DFT results

When the reaction O-H* + MoCp2H2 → O-MoH2(C5H5)* + CpH (MoCp2H2 = bis(cyclopentadienyl)dihydridomolybdenum) at a full inhibitor layer of acetic acid (bound by AcOH + OH* → C2H3O2* + H2O; 5.4 per nm²), less one molecule per cell, on a-Al<sub>2</sub>O<sub>3</sub> with a surface OH coverage of 7.2 per nm² (at a gas pressure of 10 Pa, in a 1.11 nm² simulation cell) is calculated with transition-state theory on HSE06-D3(BJ)//r2SCAN+rVV10 (remark: not checked against measurements; a higher saddle may lie on the way; an unconfirmed saddle; one patch of a glass that a learned potential made; the reference layer relaxed to a lower form; the separated products may be too high; the slab has a lower form; with estimated vibrations), the log10 of the site-normalised net rate (s⁻¹) at 150 °C, parallel reactions not considered is -41.2, the log10 of the site-normalised net rate (s⁻¹) at 250 °C, parallel reactions not considered is -33.5 and the log10 of the site-normalised net rate (s⁻¹) at 350 °C, parallel reactions not considered is -28.2.